DFT results

Q: What does PBEsol give for MnCo2NiAl4 (space group Cmmm) (Cmmm order with 71% unlike pairs)?
A: The mean density of states in a window of roughly ±0.4 eV centred on EF is 0.563 states/eV per atom, the DOS spin polarization near EF is -21.17 %, the largest local spin magnetic moment μ_spin is 1.303 Bohr magnetons and the energy difference ΔE with respect to the Pmmm ordered configuration is 11.14 meV per atom.

Task: estimate the MACE-MPA-0 (machine-learned potential) result for O2Pb3S (space group P-3m1, #164).
Answer: heat of formation -0.84 eV per atom

Q: What does r2SCAN give for Mo3S4Se2 (space group P-3m1, #164)?
A: The calculated energy gap is 0.00 eV.

Q: What does revPBE give for orthorhombic ZnGeN2 (space group Pna21)?
A: The electron effective mass is 0.18 m_e.